Computed values

Mo2SeTe3 in P3m1, +2% uniaxial strain along [11-20] by r2SCAN+rVV10 -> elastic strain energy 3.742 meV atom⁻¹, stress along the uniaxial loading direction (positive for tension) 2.401 GPa
TiSiO4 in Pnc2, -2% biaxial strain in the (001) plane by rigid-ion Morse (force field) (remark: doubtful: it relaxed to a cell whose proportions differ from the given one's by over 8%) -> elastic strain energy 12.14 meV atom⁻¹, mean in-plane normal stress in the tension-positive convention -9.989 GPa
zirconium vanadium ruthenium silicide Zr2VRu3Si3 in Amm2, -4.5% uniaxial strain along [100] by PET-OMat-S (machine-learned potential) -> elastic strain energy 15.10 meV atom⁻¹, stress along the uniaxial loading direction (positive for tension) -6.326 GPa
Sb8Se3Te in P3m1, -2.4% biaxial strain in the (0001) plane by r²SCAN -> elastic strain energy 7.489 meV atom⁻¹, mean in-plane normal stress in the tension-positive convention -1.815 GPa
antiferrodistortive STO, -1.5% uniaxial strain along [001] by rigid-ion Morse (force field) (remark: doubtful) -> elastic strain energy 1.561 meV atom⁻¹, stress along the uniaxial loading direction (positive for tension) -2.784 GPa
strontium titanium tin oxide Sr2TiSnO6 in I4/m, +3% uniaxial strain along [110], other dimensions held by vdW-DF-C09 -> elastic strain energy 9.881 meV atom⁻¹, stress along the uniaxial loading direction (positive for tension) 8.024 GPa
calcium cadmium oxide CaCdO2 in P4/mmm, +1.2% biaxial strain in the (001) plane by LDA -> elastic strain energy 2.919 meV atom⁻¹, mean in-plane normal stress in the tension-positive convention 3.128 GPa
cobalt hafnium zirconium silicide Co4HfZrSi4 in Cmmm, +1.5% uniaxial strain along [010] by MACE-MPA-0 (machine-learned potential) -> elastic strain energy 1.654 meV atom⁻¹, stress along the uniaxial loading direction (positive for tension) 2.621 GPa
tungsten molybdenum sulfide WMoS4 in P-6m2, +2% biaxial strain in the (0001) plane, other dimensions held by GFN1-xTB (tight binding) (remark: doubtful: it relaxed to a cell whose proportions differ from the given one's by over 8%) -> elastic strain energy 9.061 meV atom⁻¹, mean in-plane normal stress in the tension-positive convention 4.035 GPa
wurtzite indium(III) nitride, -2.25% biaxial strain in the (10-10) plane, other dimensions held by GFN1-xTB (tight binding) -> elastic strain energy 10.25 meV atom⁻¹, mean in-plane normal stress in the tension-positive convention -4.412 GPa
GeSb2Te4 (GST124), sheet, +2% uniaxial strain along a shortest lattice vector by PET-MAD-S 1.6 (machine-learned potential) -> elastic strain energy 1.983 meV atom⁻¹, uniaxial stress (tension positive) 1.416 N/m
lutetium ruthenium boride LuRu3B2 in P6/mmm, +1.5% biaxial strain in the (0001) plane by PET-OMat-S (machine-learned potential) -> elastic strain energy 7.415 meV atom⁻¹, mean in-plane normal stress in the tension-positive convention 5.993 GPa